r2SCAN run on Ag4 Al1 (Immm, No. 71), P = 5 GPa finished: cell length a = 2.878 Å, b lattice parameter = 3.884 Å, unit-cell edge length c = 14.42 Å, ρ = 9.446 g/cm3, nearest-neighbor distance averaged over all atoms = 2.796 Å, minimum first-shell distance around Al = 2.785 Å
PBEsol run on Ca5P8 (C2/m) finished: volume = 21.8 Å³ per atom
r2SCAN run on Al6 Ti1 Zr1 (P-6m2, No. 187) finished: formation energy per atom = -0.38 eV atom⁻¹
HSE06 run on Cr5 Cu1 (Cmmm, No. 65) (remark: doubtful: the reference from which the result counts may be unsound) finished: formation energy per atom = 1.15 eV atom⁻¹
PBEsol run on B1 Pd2 (Pnnm, No. 58), +1% [001] uniaxial strain (remark: without LO-TO splitting) finished: top zone-centre optical mode = 585 1/cm
r2SCAN run on Ca4 Pt1 (Pm-3m, No. 221) finished: ρ = 3.255 g/cm3, nearest-neighbor distance averaged over all atoms = 3.064 Å, cell length a = 5.660 Å, Pt-site bond length averaged over the 6 nearest neighbours = 2.830 Å
PBEsol run on β-yttrium disilicate (C2/m, No. 12) finished: lowest optical-branch frequency at the BZ center (negative for an imaginary mode) = 110.4 1/cm, average high-frequency dielectric constant = 3.284, long-wavelength refractive index n_∞ averaged over polarisation directions = 1.812; vs expt.: Y2Si2O7 (phase not stated): refractive index = 1.744 (at 589 nm, greatest principal value)
MACE-MPA-0+D3(BJ) (machine-learned potential) run on Ca2C4N4SeS3 (P1) finished: formation energy per atom = -0.51 eV atom⁻¹
MACE-MPA-0+D3(BJ) (machine-learned potential) run on In2Al2NP3 (Amm2), -4.5% biaxial strain in the (001) plane finished: E(ε) − E(0) = 22.09 meV/atom, average of the two in-plane principal stresses (tension taken as positive) = -4.012 GPa
r2SCAN run on Mg2 Zn1 Zr2 (I4/mmm, No. 139) finished: volume = 20.6 Å³ per atom
r2SCAN run on Au1 Hf4 Ir1 (P4/mmm, No. 123), uniaxial [001] strain of +3%, laterally clamped (remark: doubtful) finished: E(ε) − E(0) = 10.59 meV/atom
PET-OMAD-S (machine-learned potential) run on PbSi2Ge3 (P3m1) finished: formation energy per atom = 0.18 eV atom⁻¹
r2SCAN run on C2 Fe2 La1 (I4/mmm, No. 139), ε_biax = +4.5% in the (001) plane, all other strains zero finished: lowest optical-branch frequency at the BZ center (negative for an imaginary mode) = 77.85 1/cm
r2SCAN run on Mo4 Nb2 W3 (P-3m1, No. 164) (remark: without LO-TO splitting) finished: top zone-centre optical mode = 254 1/cm
r2SCAN run on AgCd2GaSe4 (I-42m) finished: CBM effective mass = 0.09 m₀
HSE06 run on Hf3 Zn1 (Pm-3m, No. 221) finished: aggregate compressional wave velocity V_P = 3.694 km s⁻¹, polycrystalline shear wave velocity = 2.007 km s⁻¹, Debye temperature from elastic constants = 244.7 K